rutile TiO2, cobalt substitutional on titanium, charge 0, spin 1/2, about C1 symmetry, nucleus: O with 3 Ti at 1.92 to 2.01 Å, 4.05 Å from the atom with the most spin by HSE (remark: a lower, rearranged state exists; the sign means little, as η is near 1) → ¹⁷O quadrupolar coupling constant C_Q 1.70 MHz, asymmetry parameter η 0.94
the first transition state in the aqueous cleavage of the Si-N bond of Si(NH2)F2-NHSiH3 (a cluster model of silicon nitride) by H3PO4 with H3O⁺, 3 further explicit waters, etchant at 1 mol/L, its parts already together, associative path; at this point: Si-O forms by B3LYP-D4/C-PCM (remark: the vibrations don't confirm a saddle) → r(Si–N_leaving) 1.658 Å, magnitude of the imaginary vibrational frequency 27 cm^-1, silicon–oxygen separation along the forming bond 3.359 Å, angle θ between the incipient bond and the bond to the leaving group (LG) 58 degrees
HfSiO4 (I41/amd), Ti on Hf's site, net spin 0 μB at charge 0 and 1 μB at charge -1 by DD-r2SCAN (remark: such values missed their lab check) → free-to-bound emission linewidth at 0 K (electron capture in charge state 0) 0.60 eV, free-to-bound emission linewidth at 0 K (hole capture in charge state -1) 0.58 eV
amorphous oxide of Ga and Zn in the atomic ratio 1:2, O atom (bonded to 2 Ga and 1 Zn; 3.40 Å from the defect) at an O vacancy (charge +2; the missing O was bonded to 1 Ga and 3 Zn; nearest metals Zn at 2.5 Å, Zn at 2.7 Å, Zn at 2.8 Å, Zn at 2.9 Å and Ga at 3.0 Å) by r²SCAN (remark: such values missed their lab check; a learned potential made the glass; includes a lasting rearrangement of the glass) → ¹⁷O quadrupole coupling constant (C_Q) 4.55 MHz, electric field gradient asymmetry parameter 0.64
Al0.25Ga0.75N (10-10) surface, otherwise clean, reaction Mg(C5H5)2(g) + NH2* → NH(MgC5H5)* + C5H6(g) (exchange with a surface group; the two bonds swap partners) at a surface Ga atom, H bonded to a neighbouring N, A = 1.29 nm² per cell by HSE06-D3(BJ)//r2SCAN+rVV10 (remark: not checked against measurements; a higher saddle may lie on the way; crowded by its periodic images; one random arrangement of the alloy; the saddle covers only a later part of the step; the saddle covers only part of the step) → reverse reaction barrier relative to the adsorbed product state 0.64 eV
bare amorphous Al2O3, ligand transfer O* + MoF6 → O-MoF5* + F*, which hands F to a top Al atom (originally bonded to 3 O), 1.11 nm² cell by rev-vdW-DF2//r2SCAN+rVV10 (remark: not checked against measurements; a ligand has nearly transferred in the adsorbed state; one patch of a glass that a learned potential made) → ΔE_ads before reaction (negative if bound) -2.16 eV
4H-SiC (P63mc) doped with vanadium to 1.3×10²¹ cm⁻³ (2.78% of the silicon sites), ordered array of neutral impurities on quasi-cubic (k) sites, 4 nearest-neighbor C, pure host's r2SCAN lattice, local symmetry C_1h, spin-orbit coupling neglected by HSE06 on r2SCAN geometries (remark: not checked against measurements; another form is close in energy, and other methods may prefer it) → calculated E − E_VBM of the second-lowest majority-spin impurity band in the gap, band average 2.86 eV, calculated second-lowest majority-spin gap impurity band minimum relative to the VBM 2.75 eV, calculated second-lowest majority-spin in-gap impurity band, top above E_VBM 2.94 eV, occupation of the second majority-spin in-gap impurity band counted up from the lowest 0.0 %, V-projected weight of the second-lowest majority-spin impurity band within the bandgap 74 %, contribution of the neighbors of V to the second-lowest majority-spin impurity band in the gap 4 %
CuAu-I ordered InGaAs2 (P-4m2), Be on Ga's site next to a vacancy of As, In and Ga in alternate (001) planes (the real alloy is mostly random), charge 0, Cs symmetry by r²SCAN → mean bond length d_Be–As from the defect Be to its 3 nearest As atoms (64-atom host supercell, 1×1×1 k-mesh) 2.236 Å, total spin magnetic moment 0 μB
defect complex of an oxygen vacancy and an added hydrogen atom near the a-Al2O3/a-SiO2 heterointerface, d_int = 5.2 Å (in a-Al2O3, from interface #1) by HSE (remark: one site in one model; includes a wider rearrangement of the stack; a lower structure may be missing; the passivant doesn't stay bonded at the defect; its depth differs with its charge; not checked against measurements) → E_bind (> 0 if bound) relative to interstitial H 2.1 Å into amorphous Al2O3, E_F at VBM (a-Al2O3) 1.37 eV
hydroxylated monoclinic HfO2(001), with 7.6 bridging OH per nm², surface Hf atom (bonded to 6 O, and to O of the adsorbate; 1.1 Å below the adsorbate-free surface's top heavy atom) beside intact adsorbed MoO2Cl2, coverage 0.95 per nm² by PBEsol ΔSCF on r2SCAN+rVV10 geometries (remark: its lab check passed, but had no case like this; less sure for a transition metal in a compound) → ΔBE(Hf 4f7/2) vs. the substrate peak 0.36 eV
FeSi-type RuSi (P213), interstitial K by r²SCAN (remark: the guest may have taken a host atom's site; this charge state isn't settled) → Bader charge of the K atom in charge state -1 0.45 e
W (Pm-3n), dissolved Mn by optB86b-vdW on r2SCAN geometries (remark: the same calculation in r2SCAN missed its lab check) → activation energy for interstitial diffusion at equilibrium, referenced to the most stable site 5.26 eV
hexagonal molybdenum carbide MoC (No. 187), silver substitutional on carbon by RPBE on r2SCAN geometries (remark: not checked against measurements) → solution energy of Ag relative to bulk Ag and diamond 8.70 eV
the aqueous cleavage of the Si-N bond of Si(NHSiH3)(OH)2-NHSiH3 (a cluster model of silicon nitride) by HF with H3PO4, 3 further explicit waters, etchant at 1 mol/L, its parts already together, associative path by LC-ωPBE-D3(BJ)/SMD//B3LYP-D4 (remark: this method missed its lab check) → reactant-complex free energy at 25 °C, referenced to the free reactants 10.4 kJ mol⁻¹, ΔG at 25 °C from the separated reactants to the first transition state (Si–F bond formation with hydrogen transfer) 39.6 kJ mol⁻¹, G(adduct intermediate) − G(separated reactants) at 25 °C -8.5 kJ mol⁻¹, ΔG(isolated reactants → transition state 2) for cleavage of the Si–N bond at 25 °C 4.1 kJ mol⁻¹, ΔG of the product complex vs. separated reactants (25 °C) -50.1 kJ mol⁻¹
TiN(111) with a full layer of O where the next N would be and H on 1/3 of those O, band of the bend of OH bonded to three Ti (4 modes per cell) at the reacting site after the step O-H* + MoO2Cl2 → O-MoO2Cl* + HCl, slab model with a cell area of 0.9 nm² by rev-vdW-DF2 (remark: such values missed their lab check in r2SCAN+rVV10; an idealized termination; the product may have lower forms) → ω_harm (intensity-weighted mean) 765 cm^-1
homogeneous gas-phase reaction in which SiH2(CH2CH3)(N(CH3)2) exchanges a ligand with Zn(C2H5)2 to yield SiH(CH2CH3)2(N(CH3)2) and ZnH(C2H5) by r2SCAN-D4//ωB97X-D3(BJ) (remark: not checked against measurements) → heat of reaction ΔH at 298 K -29.2 kJ mol⁻¹